{"formula": "rhombohedral Y3Sc2In2N7", "sg": "R3m", "case": "substitutional calcium impurity at the yttrium site (Ca_Y) (site 1 of 3), on 1 of 9 sublattice sites", "xc": "r2SCAN meta-GGA", "energy of substitution [eV]": 2.51}
{"formula": "monoclinic TiRu2Ni2Al3", "sg": "Cm", "case": "substitutional scandium impurity at the titanium site (Sc_Ti), on 1 of 4 sublattice sites", "xc": "PET-OMAD-S (machine-learned potential)", "energy of substitution [eV]": 0.24}
{"formula": "orthorhombic strontium tin oxide", "sg": "Pnma", "case": "substitutional potassium impurity at the strontium site (K_Sr), on 1 of 8 sublattice sites", "xc": "r2SCAN meta-GGA", "energy of substitution [eV]": 5.12}
{"formula": "Ti4GeN2", "sg": "Cmcm", "case": "Zr substituting for Ti (14-fold site), 1 in 24", "xc": "HSE06 hybrid DFT", "energy of substitution [eV]": 0.45}
{"formula": "2H-copper(I) aluminate", "sg": "P63/mmc", "case": "substitutional tellurium impurity at the aluminum site (Te_Al), on 1 of 8 sublattice sites", "xc": "HSE06 hybrid DFT", "remark": "doubtful: it includes the strain energy of another functional's geometry", "energy of substitution [eV]": 11.49}
{"formula": "trigonal SiC (carborundum)", "sg": "P3m1", "case": "substitutional rhenium impurity at the silicon site (Re_Si) (site 1 of 5), on 1 of 20 sublattice sites", "xc": "DFT (PBEsol)", "energy of substitution [eV]": 4.84}
{"formula": "orthorhombic In3Ga2AlAs6", "sg": "Pmm2", "case": "substitutional zinc impurity at the gallium site (Zn_Ga), on 1 of 4 sublattice sites", "xc": "DFT-LDA", "remark": "doubtful", "energy of substitution [eV]": 0.65}
{"formula": "orthorhombic B5P2As2Sb", "sg": "Imm2", "case": "substitutional mercury impurity at the boron site (Hg_B) (next to 2 As and 2 Sb), on 1 of 25 sublattice sites", "xc": "DFT-LDA", "remark": "doubtful: it includes the strain energy of another functional's geometry", "energy of substitution [eV]": 3.35}
{"formula": "BaTiO3", "sg": "C2221", "case": "H substituting for O (site 5 of 5), 1 in 18", "xc": "r2SCAN+D3(BJ)-ATM", "energy of substitution [eV]": 4.55}
{"formula": "monoclinic Ag5Al7", "sg": "P2/m", "case": "substitutional tin impurity at the aluminum site (Sn_Al) (next to 7 Ag and 5 Al), on 1 of 14 sublattice sites", "xc": "TM", "remark": "doubtful: it includes the strain energy of another functional's geometry", "energy of substitution [eV]": 0.23}
{"formula": "monoclinic In7P2As2Sb3", "sg": "Cm", "case": "substitutional bismuth impurity at the arsenic site (Bi_As) (site 2 of 2), on 1 of 6 sublattice sites", "xc": "HSE06 hybrid DFT", "energy of substitution [eV]": 0.72}
{"formula": "cuprite (dicopper oxide)", "case": "substitutional tin impurity at the copper site (Sn_Cu), on 1 of 16 sublattice sites", "xc": "DFT (PBEsol)", "energy of substitution [eV]": 0.37}
{"formula": "trigonal Pb5CdSe3Te3", "sg": "P3m1", "case": "substitutional antimony impurity at the tellurium site (Sb_Te) (site 3 of 3), on 1 of 12 sublattice sites", "xc": "SevenNet-l3i5 (machine-learned potential)", "energy of substitution [eV]": 0.96}
{"formula": "orthorhombic Ga5NPAs3", "sg": "Imm2", "case": "substitutional sulfur impurity at the nitrogen site (S_N), on 1 of 5 sublattice sites", "xc": "r2SCAN+D3(BJ)", "energy of substitution [eV]": -2.09}
{"formula": "MgLa2Cu4Si3", "sg": "P-4m2", "case": "In substituting for Mg, 1 in 4", "xc": "HSE06 hybrid DFT", "energy of substitution [eV]": -0.34}
{"formula": "famatinite-type Cu3SbSe4", "case": "substitutional scandium impurity at the antimony site (Sc_Sb), on 1 of 4 sublattice sites", "xc": "DFT (PBEsol)", "energy of substitution [eV]": -2.88}
{"formula": "triclinic H4CdCN2OCl2", "sg": "P-1", "case": "substitutional tellurium impurity at the chlorine site (Te_Cl) (2-fold site), on 1 of 8 sublattice sites", "xc": "N12", "remark": "doubtful: it includes the strain energy of another functional's geometry", "energy of substitution [eV]": 2.92}
{"formula": "hexagonal Sc2ZrS3", "sg": "P63/mmc", "case": "substitutional molybdenum impurity at the zirconium site (Mo_Zr), on 1 of 6 sublattice sites", "xc": "r2SCAN meta-GGA", "energy of substitution [eV]": 3.01}
{"formula": "trigonal Cu2Al3", "sg": "P-3m1", "case": "substitutional arsenic impurity at the aluminum site (As_Al) (6-fold site), on 1 of 18 sublattice sites", "xc": "r2SCAN meta-GGA", "remark": "doubtful", "energy of substitution [eV]": 1.11}
{"formula": "ilmenite CoMnO3", "case": "substitutional vanadium impurity at the manganese site, on 1 of 8 sublattice sites", "xc": "r2SCAN meta-GGA", "remark": "doubtful", "energy of substitution [eV]": -1.24}
{"formula": "tetragonal Pd2Au", "sg": "I4/mmm", "case": "substitutional zirconium impurity at the gold site (Zr_Au), on 1 of 9 sublattice sites", "xc": "BEEF-vdW", "remark": "doubtful: it includes the strain energy of another functional's geometry", "energy of substitution [eV]": -3.43}
{"formula": "BaYB12", "sg": "Fm-3m", "case": "K substituting for Ba, 1 in 4", "xc": "DFT-LDA", "remark": "doubtful: it includes the strain energy of another functional's geometry", "energy of substitution [eV]": 1.64}
{"formula": "rhombohedral Ti3VCN3", "sg": "R3m", "case": "substitutional phosphorus impurity at the nitrogen site (P_N) (site 2 of 3), on 1 of 12 sublattice sites", "xc": "r2SCAN meta-GGA", "energy of substitution [eV]": 3.28}
{"formula": "Cu6Zn", "sg": "R-3", "case": "Li substituting for Zn, 1 in 4", "xc": "r2SCAN meta-GGA", "energy of substitution [eV]": 0.23}